Computed values

Co3RuAl4 intermetallic (P4/mmm) was studied in r²SCAN, where its permittivity at 633 nm (ε1) equals -0.37. Within r²SCAN, TaW intermetallic (Cmmm) is found to have a permittivity at 633 nm (ε1) of -1.1. Mo5Ge3C (P63/mcm) was studied in r²SCAN, where its permittivity at 633 nm (ε1) equals -0.05. Within r²SCAN, Ta5W4 intermetallic (I4/mmm) is found to have a permittivity at 633 nm (ε1) of 0.74. Within r²SCAN, MgIr2Si (magnesium iridium silicide) (P4/mmm) is found to have a permittivity at 633 nm (ε1) of 0.07. Within r²SCAN, TaFe4Pt intermetallic (F-43m) is found to have a permittivity at 633 nm (ε1) of -0.76. Within r²SCAN, Ta3WB4 (Amm2) is found to have a permittivity at 633 nm (ε1) of -1.2. ErNi2Ge2 (erbium nickel germanide) (I4/mmm) was studied in r²SCAN, where its permittivity at 633 nm (ε1) equals -0.73. Within r²SCAN, Cu3SiO4 (I-42m) is found to have a permittivity at 633 nm (ε1) of 2.5. CoPt2 intermetallic (Cmcm) was studied in r²SCAN, where its permittivity at 633 nm (ε1) equals -16 and its permittivity at 633 nm (ε2) equals 31. Within r²SCAN, ErPdIn intermetallic (P-62m) is found to have a permittivity at 633 nm (ε1) of -0.77. Within r²SCAN, Co8N (Fm-3m) is found to have a permittivity at 633 nm (ε1) of -5.3. Co2MnGe (cobalt manganese germanide) (Fm-3m) was studied in r²SCAN, where its permittivity at 633 nm (ε2) equals 9.9. NbRhPt4 intermetallic (Cmmm) was studied in r²SCAN, where its permittivity at 633 nm (ε1) equals -0.96. Cr3B4 (chromium boride) (Immm) was studied in r²SCAN, where its permittivity at 633 nm (ε1) equals 0.72. Within r²SCAN, ScNi2Sb2 (scandium nickel antimonide) (P4/nmm) is found to have a permittivity at 633 nm (ε1) of -0.92.